- SiO2 with an amorphous structure, one CO molecule, lowest-energy solute site in one amorphous cell, centred 3.34 Å from the nearest atom of the solute-free host, minimum solute–host separation r(C–O) = 3.23 Å: PBE0-D3(BJ) on r2SCAN+rVV10 geometries (remark: not checked against measurements; a learned potential made the glass) gas insertion energy E_ins (w.r.t. the free gas, negative for binding) -0.35 eV